Simulation summary

* a-InGaZnO (In:Ga:Zn = 1:3:2), O atom (bonded to 1 In and 2 Ga at 1.84 to 2.21 Å), sample 4, generated by quenching, no defect introduced: LAK on r2SCAN geometries (remark: such values missed their lab check; a learned potential made the glass) oxygen-17 quadrupolar coupling C_Q 5.09 MHz
* Si-N bond breaking by acid hydrolysis (H3O⁺ in water, Si3N4 cluster model Si(OH)3-NH2), 6 added explicit waters, c(etchant) = 1 mol/L, along the associative path: ωB97M-V/C-PCM//B3LYP-D4 (remark: this method missed its lab check) free energy of the pre-reaction complex with respect to the isolated reactants at 25 °C -18.1 kJ mol⁻¹, activation free energy from the separated reactants to the first transition state (Si–O bond formation) at 25 °C -5.4 kJ mol⁻¹, Gibbs free energy of the first intermediate (adduct) relative to the separated reactants at 25 °C -18.7 kJ mol⁻¹, free energy of intermediate 2 (an adduct) with respect to the isolated reactants at 25 °C -6.7 kJ mol⁻¹, ΔG‡ for Si-N bond cleavage via TS3 measured from the separated reactants at 25 °C 6.3 kJ mol⁻¹, ΔGPC relative to isolated reactants (T = 25 °C) -89.2 kJ mol⁻¹
* lanthanum-doped HfO2, monoclinic P21/c polymorph, 18.8% cation-site substitution, 4.69% of O sites vacant as compensation, σ = 0, single SQS configuration, Hf26La6O61: r2SCAN+rVV10 (remark: not checked against measurements; the polar phase is strongly distorted) relative energy (polar Pca2_1 phase = 0) 16.2 meV per formula unit
* Ru(0001) (clean surface), reaction MoO2Cl2 → MoO2Cl2* (between the inhibitors) at a full inhibitor layer of butanethiol (bound by BuSH → C4H9S* + ½ H2; 5.7 per nm²), less one molecule per cell,, 1.57 nm² supercell, gas pressure 10 Pa: transition-state theory on rev-vdW-DF2//r2SCAN+rVV10 (remark: not checked against measurements; from a constrained structure, not a true saddle; the adsorbed precursor is ionized, so this holds only at about one per cell; the top may be a constrained point on the way into the layer; with estimated vibrations) Arrhenius activation energy for reaction from the adsorbed state (400 °C) 0.54 eV, log10 of the rate constant from the adsorbed state in s⁻¹ at 400 °C 8.1